1. amorphous InGaZnO4 with 6.9 OH per nm², surface Ga atom (bonded to 3 O, and to N of the adsorbate; 1.0 Å below the adsorbate-free surface's top heavy atom) beside the adsorbed product of the step O-H* + Ti(NMe2)4 → O-Ti(NMe2)3* + HNMe2, coverage 0.86 per nm²: r2SCAN+rVV10 (remark: one small patch, and a learned potential made the glass; the surface is metastable, as it has a lower form; the product may have lower forms) Ga-O bond length (min) 1.83 Å, length of the longest gallium–oxygen bond 1.89 Å, length of the Ga-N bond to the adsorbed species 1.96 Å